Simulation summary

the decomposition of adsorbed SiCl2 to adsorbed SiCl and adsorbed Cl on silicon-terminated Mo3Si(110) with 14.8 preadsorbed silicon atoms per square nanometer (slab area 1.35 × 10⁻¹⁴ cm² per cell) was studied in rev-vdW-DF2 (remark: the layer has a lower arrangement that the search missed), where its Si-Cl distance in the transition state (breaking bond) equals 2.38 Å, its magnitude of the transition state's imaginary frequency (rigid slab) equals 69 cm-1, its net Bader charge on the adsorbate in the transition state equals -0.38 e and its zero-point correction to the forward barrier equals -0.02 eV.
the reaction Co(tmeda)Cl2* → CoCl2* + tmeda* on Si-terminated CoSi2(111) precovered with 2.7 N(CH3)2 per nm² (1.49 nm² cell, tmeda: tetramethylethylenediamine) was studied in harmonic transition-state theory on r2SCAN+rVV10//rev-vdW-DF2 (remark: the same calculation in rev-vdW-DF2 missed its lab check on clean surfaces' barriers; a bond is so stretched that an adsorbate may be little more than its pieces; includes a transfer of charge that depends on the cell, and is probably overstated; DFT didn't follow the whole path; may be too fast, as any rise to the separated fragments isn't counted; further bonds break past the saddle), where its log10 of the forward rate constant in s⁻¹ (200 °C) equals 0.5, its log10 of the forward rate constant in s⁻¹ (300 °C) equals 3.0 and its log10 of the forward rate constant in s⁻¹ (400 °C) equals 4.8.